Within r²SCAN+rVV10, Ti2VSiP5 (Pmmn) is found to have a total magnetic moment per atom of 0.00 μB/atom.
Within HSE06, Cu3NiO5 (C2/c) is found to have a total magnetic moment per atom of 0.11 μB/atom.
LiAl4BO8 (F-43m) was studied in r²SCAN, where its total magnetic moment per atom equals 0.00 μB/atom.
W3O8 (P2/c) was studied in r²SCAN+U, where its total magnetic moment per atom equals 0.00 μB/atom.
Within r²SCAN, SmCr2Si2 (P4/nmm) (remark: 4f moments left out) is found to have a total magnetic moment per atom of 0.00 μB/atom.
Cs2HgSn (I-4c2) was studied in r²SCAN, where its total magnetic moment per atom equals 0.00 μB/atom.
CBi2 (P2/m) was studied in HSE06+D3, where its total magnetic moment per atom equals 0.00 μB/atom.
BaNiTiO4 (Pmc2_1) was studied in r²SCAN+U, where its total magnetic moment per atom equals 0.00 μB/atom.